{"formula": "YNiGa3Al", "sg": "Cmcm", "xc": "r2SCAN meta-GGA", "Y-4d N(E_F) per eV per Y atom": 0.49, "Ni-3d N(E_F) per eV per Ni atom": 0.30, "Ga-4s N(E_F) per eV per Ga atom": 0.043, "Ga-4p N(E_F) per eV per Ga atom": 0.19, "Al-3p N(E_F) per eV per Al atom": 0.23}
{"formula": "rhombohedral La₂Pt₆InB", "sg": "R3̄m, No. 166", "xc": "r2SCAN meta-GGA", "La-5d N(E_F) per eV per La atom": 0.31, "La-4f N(E_F) per eV per La atom": 0.026, "Pt-5d N(E_F) per eV per Pt atom": 0.11, "In-5s N(E_F) per eV per In atom": 0.028, "In-5p N(E_F) per eV per In atom": 0.21, "B-2p N(E_F) per eV per B atom": 0.11}
{"formula": "tetragonal FeRh₆Pt", "sg": "P4/mmm, No. 123", "xc": "r2SCAN meta-GGA", "B_0 [GPa]": 262}
{"formula": "C6H11N3O3", "sg": "P21", "xc": "r2SCAN+rVV10", "m_e* (DOS) [m_e]": 2.9, "N_c at 300 K [cm⁻³]": 1.2e+20, "energy separation to the next conduction band [eV]": 0.09, "hole mass [m_e]": 3.8, "density of states effective mass of holes [m_e]": 4.6, "VB effective density of states at 300 K [cm⁻³]": 2.5e+20}